First-principles data

DFT-LDA gives Cs2InBiI6 [R-3] a theoretical band gap of 0.91 eV.
HSE06+D3(BJ) predicts that SbO2IF8 [P21/c] has a theoretical band gap of 4.97 eV.
DFT (PBEsol) gives Ge2N2O [Cmc21] (uniaxial strain ∥ [100]: +0.75%) a theoretical band gap of 2.61 eV.
B1WC gives Ag4HgGe2O7 [Cc] a theoretical band gap of 0.85 eV.
DFT (PBEsol) gives In5GaAlSb7 [R3m] (in the In5GaAlAs7 lattice) a theoretical band gap of 0.00 eV.
r2SCAN meta-GGA predicts that Zn2SSe [R3m] has a theoretical band gap of 2.04 eV.
HISS gives CuAl8 [I4/mmm] a theoretical band gap of 0.00 eV.
GAM predicts that MnBiO [R-3m] has a theoretical band gap of 0.00 eV.